Simulation summary

Calculations on the reaction [CHO2]* + Hf(NMe2)4 → NMe2* + [CHO2]Hf(NMe2)3 (Hf(NMe2)4 = tetrakis(dimethylamido)hafnium) at a full inhibitor layer of HCOOH (bound by HCOOH + OH* → CHO2* + H2O; 4.1 per nm²), less one molecule per cell, on OH-terminated amorphous SiO₂ (4.1 OH nm⁻²) (1.45 nm² cell) with ωB97M-V//r²SCAN+rVV10 (remark: not checked against measurements; a higher saddle may lie on the way; one patch of a glass that a learned potential made; the slab has a lower form) yield a transition-state energy (relative to the separated reactants) of -0.37 eV and an activation barrier (from the adsorbed state) of 0.81 eV.

With optB88-vdW//r²SCAN+rVV10, we obtain for the reaction [C4H9S]* + Ru(dmpd)2 → dmpd* + [C4H9S]Ru(dmpd) (Ru(dmpd)2 = bis(2,4-dimethylpentadienyl)ruthenium) at a full inhibitor layer of butanethiol (bound by BuSH → C4H9S* + ½ H2; 5.7 per nm²) on Ru(0001) (clean surface) (1.57 nm² cell) (remark: not checked against measurements; a surface atom is drawn up, over an unknown barrier; an inhibitor lifts off the surface, over an unknown barrier; from a constrained structure, not a true saddle) a transition-state energy (relative to the separated reactants) of 6.54 eV and an activation barrier (from the adsorbed state) of 7.26 eV.

Calculations on the reaction MoO2(acac)2 → C10H13MoO6* + H* (by C-H scission; MoO2(acac)2 = bis(acetylacetonato)dioxomolybdenum) on bare W(110) (1.48 nm² cell) with rev-vdW-DF2//r²SCAN+rVV10 (remark: r2SCAN+rVV10 missed its lab check on barriers; other bonds change too) yield a transition-state energy (relative to the separated reactants) of -5.42 eV and a largest barrier from a minimum on the path itself of 0.27 eV.

Calculations on the reaction [C4H9S]* + MoO2Cl2 → Cl* + [C4H9S]MoO2Cl at a full inhibitor layer of butanethiol (bound by BuSH + OH* → C4H9S* + H2O; 3.3 per nm²) on OH-terminated amorphous HfO₂ (6.7 OH nm⁻²) (1.19 nm² cell) with rev-vdW-DF2//r²SCAN+rVV10 (remark: not checked against measurements; from a constrained structure, not a true saddle; one patch of a glass that a learned potential made; the constraint may raise the top; the products lie above the transition state) yield a transition-state energy (relative to the separated reactants) of -0.49 eV.

Calculations on the reaction [C4H9O3P]H* + Hf(NMe2)4 → [C4H9O3P]Hf(NMe2)3* + HNMe2 (Hf(NMe2)4 = tetrakis(dimethylamido)hafnium) at a full inhibitor layer of butylphosphonic acid (bound by BuPO3H2 + OH* → PC4H10O3* + H2O; 5.4 per nm²) on OH-terminated amorphous Al₂O₃ (7.2 OH nm⁻²) (1.11 nm² cell) with HSE06-D3(BJ)//r²SCAN+rVV10 (remark: not checked against measurements; one patch of a glass that a learned potential made; the reference layer relaxed to a lower form; the slab has a lower form; the top may be a constrained point on the way into the layer) yield a transition-state energy (relative to the separated reactants) of 0.40 eV.

With optB88-vdW//r²SCAN+rVV10, we obtain for the reaction [C5H7O2]* + Hf(NEtMe)4 → NEtMe* + [C5H7O2]Hf(NEtMe)3 (Hf(NEtMe)4 = tetrakis(ethylmethylamido)hafnium) at a full inhibitor layer of acetylacetone (enol) (bound by Hacac + NH2* → C5H7O2* + NH3; 3.4 per nm²) on a-Si₃N₄ with 4.3 NH₂/nm² and 4.3 NH/nm² (1.16 nm² cell) (remark: not checked against measurements; from a constrained structure, not a true saddle; its edge-sharing tetrahedra may be unusually reactive; one patch of a glass that a learned potential made; other bonds change too; the slab has a lower form) a transition-state energy (relative to the separated reactants) of 4.68 eV and an activation barrier (from the adsorbed state) of 5.80 eV.